First-principles data

vdW-DF2 gives Si7C in I-42m (at 7.5 GPa) a volume of 16.9 Å³ per atom.

PET-MAD-S 1.6 (machine-learned potential) predicts that In2Al5As5Sb2 in R3m has a volume of 26.2 Å³ per atom.

DFT-PBEsol predicts that Ga2AlPAs2 in P3m1 (at 8 GPa) has a volume of 20.1 Å³ per atom.

DFT-r2SCAN predicts that HfSi2C3 in P3m1 has a volume of 12.1 Å³ per atom.